Ag₂Se in Pnma, orthorhombic by AM05 (remark: doubtful: it includes the strain energy of another functional's geometry) -> energy relative to the P212121 structure 13.12 meV/atom